Simulation summary

TaAlRu2 [P4/mmm] | GGA-PBEsol | Debye temperature from elastic wave velocities 450.5 K
Ga3P4Sb [I-42m] | GGA-PBEsol | near-Fermi-level density of states (DOS, window half-width ≈ 0.2 eV) 0.298 states/eV per atom
AlInP2 [P3m1], (0001) plane strained biaxially by -4.5% | GFN1-xTB (tight binding) | E(ε) − E(0) 45.23 meV per atom | mean in-plane stress (negative in compression) -7.157 GPa
AlSb (aluminum antimonide) | PBE+D3(BJ) | electron band mass 0.33 m_0 [lab value: electron mass = 0.3 m_e (optical)]